Calculations on the (001) face of SZO (C2/c, no. 15) (8.3 Å thick) with HSE yield a surface formation energy of 0.90 J/m^2.

With DFT-LDA, we obtain for the (010) face of Ag1 Ga2 Sc2 (C2/m, no. 12) (6.3 Å thick) an electronic density of states near the Fermi level (within about 0.2 eV) of 1.056 states/eV per atom.

With HSE, we obtain for neutral antisite indium on the palladium sublattice (In_Pd) in In1 Pd2 Zn1 (P4/mmm, no. 123) (32-atom supercell, referenced to the pure elements) (remark: doubtful: it includes the strain energy of another functional's geometry) a ΔEf of 1.81 eV.

Calculations on silver on the mercury site (Ag_Hg) (site 1 of 2) in Be1 Hg3 S4 (I-42m, no. 121) (substituted fraction x = 1/24) with r²SCAN yield a substitution energy E_sub of 0.78 eV.

With r2SCAN+D3(BJ)+SOC, we obtain for the (110) face of As1 Br6 Fr2 Na1 (Fm-3m, no. 225) (11.7 Å thick) (remark: doubtful: it includes the strain energy of another functional's geometry) a surface formation energy of 0.24 J/m^2.

With r²SCAN, we obtain for the (001) surface of alpha-cristobalite GeO2 (P41212) (7.2 Å film) an average distance from each atom to its closest neighbor of 1.710 angstrom, a separation of the film's two opposite outermost atomic planes of 6.353 angstrom and a separation of the closest pair of atoms of 1.628 angstrom.

Calculations on a (10-10) film of Sc3RhNi2Sn3 (about 13 Å thick (on the ordered crystal's own axes)) with r²SCAN yield an electronic density of states near the Fermi level (within about 0.2 eV) of 0.583 states/eV per atom.

With MGGAC, we obtain for Al1 Cu3 (Pmmn, no. 59) an electronic density of states near the Fermi level (within about 0.4 eV) of 0.301 states/eV per atom.

With HISS, we obtain for the (100) surface of RuPtNi2 (I-4m2) (7.3 Å film) an electronic density of states near the Fermi level (within about 0.2 eV) of 0.715 states/eV per atom.

With r²SCAN, we obtain for As2 B2 Ga1 N1 (P3m1, no. 156) an a-axis lattice constant of 3.326 angstrom and a c of 8.198 angstrom.

With HSE, we obtain for the (010) surface of PbSn2Te3 (Immm) (6.3 Å film) a calculated band gap Eg of 1.15 eV.

Calculations on neutral hydrogen at an interstitial site (H_i) in Hf4 In1 N3 (P6_3/mmc, no. 194) (supercell of 48 atoms) with r2SCAN+SOC (remark: doubtful) yield an electronic density of states near the Fermi level (within about 0.4 eV) of 0.245 states/eV per atom.

Calculations on Ag1 Si1 Y1 (Pnma, no. 62) with DFT-LDA (remark: doubtful: it includes the strain energy of another functional's geometry) yield a formation energy from the elements of -0.66 eV per atom.

With r²SCAN, we obtain for Au8 In1 (I4/mmm, no. 139) a formation energy from the elements of -0.06 eV per atom.

With r²SCAN, we obtain for a neutral palladium vacancy defect (Vac_Pd) (6-fold site) in Pd5 Se8 (I-4m2, no. 119) (26-site supercell, μ_Pd at the Pd-rich limit) a ΔEf of 2.25 eV.

Calculations on the (010) face of Al2 Mn1 (Fddd, no. 70) (3.9 Å thick) with HSE yield a magnetic moment per atom of 1.16 μB per atom.